Simulation summary

| compound | space group | method | G [GPa] | E [GPa] |
|---|---|---|---|---|
| tetragonal MoCuRbS4 | I-4, #82 | r²SCAN | 11 | 28 |
| rhombohedral Ni2Gd3 | R-3, #148 | r²SCAN | 15 | 41 |
| hexagonal YLiSi | P-62m, #189 | r²SCAN | 51.7 | 122 |
| NiMnCl6 | R-3 | r2SCAN+U+rVV10 | 29 | 72 |
| monoclinic Au2NpGe2 | C2/m, #12 | r²SCAN | 24.5 | 68 |
| orthorhombic VThB4 | Cmmm, #65 | r²SCAN | 192.2 | 442 |
| Na2H(OH) | P2/m | PBE | 6 | 16 |
| orthorhombic BiPbK | Pnma, #62 | r2SCAN+rVV10 | 6 | 17 |
| orthorhombic Ni2Nb2ZrB4 | Immm, #71 | r²SCAN | 169 | 413 |
| tetragonal LiCs2SbF6 | P4/nmm, #129 | r2SCAN+rVV10 | 12 | 32 |
| glaserite-type V2ScK3O8 | - | r2SCAN+rVV10 | 36 | 90 |
| AlTiO3 | R32 | PBE | 112 | 286 |